Crystal  Case  Functional  Remark  Result
clean C54-TiSi2(001) slab  C atom (in C3H9Si; bonded to 3 H and Si, and to Ti of the surface) of reacted SiHMe3 (split into C3H9Si (on Si and Ti) and H (on Si and Ti)), adsorbate coverage of 0.64 per nm²  PBEsol ΔSCF on r2SCAN+rVV10 geometries  not checked against measurements; the thin slab distorts; the surface is metastable, as it has a lower form; other products may be lower  core-level C 1s binding-energy shift (relative to C bonded to 3 H and Si in gaseous SiHMe3, after adding the adsorbate-free surface's work function) -1.55 eV
AlN in the flat-layer P6_3/mmc-type hexagonal structure (planarity imposed), 16.7% of cation sites occupied by B  on a wurtzite-phase (0001) template at +1% epitaxial strain, single quasirandom Al40B8N48 supercell  GGA-PBEsol  not checked against measurements  lattice constant a 3.055 Å; lattice constant c 4.661 Å
oxygen vacancy in amorphous In–Ga–Zn–O (In:Ga:Zn = 2:3:1)  electron chemical potential at the CBM, ½O2 as the reservoir  HISS  a learned potential made the glass; not checked against measurements; some of its traps are shallow in r2SCAN, and may ionise in a larger cell  standard deviation over sites of the formation energy (charge 0) 0.51 eV
rutile (titanium dioxide)  Ti-site vacancy, charge 0, spin 1, about C1 symmetry, nucleus: O with 2 Ti at 1.80 Å, 2.49 Å from the atom with the most spin  HSE  the state is in doubt  isotropic ¹⁷O hyperfine coupling a -0.68 MHz; axial ¹⁷O hyperfine coupling b (A∥ = a + 2b) -1.32 MHz; quadrupole coupling eQVzz/h of ¹⁷O -1.04 MHz; field-gradient asymmetry η 0.45; net spin on the atom (in its Voronoi cell) 0.013 electrons; net p spin on the atom (in its PAW sphere) 0.011 electrons
polar orthorhombic (Pca21) Hf0.5Zr0.5O2 with N on 3.12% of the anion sites and compensating vacancies on 1.56% of the O sites  zero stress, single Hf16Zr16O61N2 SQS cell, homogeneous polarization switching with polar and spacer layers interchanged  LDA  the same calculation in r2SCAN+rVV10 missed its lab check; real films switch at far lower fields  intrinsic coercive field from the path's steepest slope (forward) 11.9 MV/cm; intrinsic coercive field from the path's steepest slope (backward) 8.8 MV/cm
aqueous half-reaction [FeF(H2O)5]²⁺ + e⁻ ⇌ [FeF(H2O)5]⁺  -  ωB97M-V/SMD//B3LYP-D4 with 12 explicit outer waters  the method's mean absolute error on like measurements is 0.19 V  standard reduction potential vs SHE 1.10 V
amorphous Si3N4, surface groups: 4.3 NH2/nm² + 4.3 NH/nm²  reaction NH2* + MeSO3H → O3SMe* + NH3 (MeSO3H = methanesulfonic acid), slab cell with a surface area of 1.16 nm²  optB88-vdW//r2SCAN+rVV10  not checked against measurements; its edge-sharing tetrahedra may be unusually reactive; one patch of a glass that a learned potential made; the slab has a lower form  reaction energy (from the separated reactants to the adsorbed products) -1.44 eV; reaction energy (from the separated reactants to the separated products) -1.06 eV; desorption energy of the gaseous product 0.38 eV
gas-phase dissociative ionization e⁻ + SiH(NHtBu) → Si(NHtBu) + H⁺ + 2 e⁻  -  ωB97M-V//ωB97X-D3(BJ)  not checked against measurements  thermochemical threshold energy at 0 K 16.72 eV